First-principles data

Q: What does HSE give for a Si atom (bonded to 4 O at 1.62 to 1.66 Å; 4.8 Å into the amorphous SiO2 from the interface) in a stack of nitrided SiO2 on Si(110) (remark: one small model of the interface)?
A: The intrinsic-atomic-orbital (IAO) charge of Si (ground state) is 1.84 e.